First-principles data

- ordered Hf0.25Zr0.25Ti0.5Si (Pmm2, No. 25): MS2 computed band gap 0.00 eV
- AlVC2 (P3m1): PBEsol volume 10.5 Å³ per atom
- W2CrMoO12 (Imm2, No. 44): PBEsol lattice constant a 7.359 Å, lattice constant b 7.386 Å, lattice constant c 8.030 Å, density 5.384 g/cm³, mean distance to the nearest neighbour 1.771 Å
- wurtzite aluminum monophosphide: HSE06@PBE computed smallest direct gap 3.150 eV; vs experiment: AlP (cubic, F-43m): smallest direct gap 3.6 eV (4.2 K, at Γ point)